DFT results

SrCuTeO6 (P312), neutral native O interstitial (O(i)), supercell of 27 atoms by r2SCAN → largest displacement of a host atom 1.244 Å
Ca2NiAgC (P4/mmm), neutral Ca vacancy, 30-atom cell by r2SCAN → largest displacement of a host atom 0.926 Å
TaPt7 (C2/m), neutral O interstitial (O(i)), supercell of 32 atoms by r2SCAN → largest displacement of a host atom 0.335 Å
ordered In0.5Al0.5Se (Cc), neutral Ar interstitial (Ar(i)), supercell of 32 atoms by PBEsol → largest displacement of a host atom 2.497 Å